crystal  system  method  remark  spin-up specific resistance [fΩ m²]  spin-resolved specific resistance (spin down) [fΩ m²]
Co in the Σ = 5 (310) symmetric tilt boundary of fcc Cu, tilt axis [001]  on Cu sites, solute coverage 2.47 atoms/nm²  LDA + Landauer transport  the same calculation in r2SCAN missed its lab check on pure metals' clean boundaries; the functionals differ widely on the added resistance; what a magnetic solute adds depends strongly on the functional; may not be converged  0.333  1.14